Computed values

Formula & Symmetry & System & Method & Remark & Result \\
\hline
MgSiSb2 & Pna2_1 & - & DFT (PBEsol) & doubtful & average electronic part of the relative permittivity 12.93; direction-averaged n(0) 3.595 \\
SnGeSi2O8 & Pm & - & rigid-ion Morse (force field) & - & cell volume per atom 9 Å³ per atom \\
CaAg & Cmcm & +1% biaxial strain in the (001) plane & DFT (PBE) & - & density of states N(E) averaged over approximately EF ± 0.2 eV 0.595 states/eV per atom; avg. Fermi velocity vF 5.540 10⁵ m/s; strain energy per atom 0.702 meV/atom; average in-plane stress (tensile positive) 0.505 GPa \\
InGaAlAs3 & Pmm2 & - & HSE06@PBE & - & computed bandgap energy 1.4 eV \\